monoclinic HfO2 (P21/c), Ba on Hf's site next to Nb on Hf's site, charge -2, spin 1/2, about C1 symmetry by DD-PBE0 on HSE06 geometries → integrated spin density summed over all Ba sites 0.00 electrons, integrated spin density summed over all Hf sites 0.04 electrons, integrated spin density summed over all Nb sites 0.75 electrons, integrated spin density summed over all O sites 0.21 electrons